DFT results

Task: estimate the r²SCAN result for B$_{C}$ in diniobium carbide (Nb$_{2}$C) (P-3m1, No. 164) (doped at 1 in 9, biaxially strained by -1% in the (0001) plane).
Answer: substitution energy 0.84 eV

Task: estimate the PBEsol result for Sn$_{Ga}$ in AlGaAg$_{2}$O$_{4}$ (P-3m1, No. 164) (site fraction 1/4).
Answer: substitution energy 1.97 eV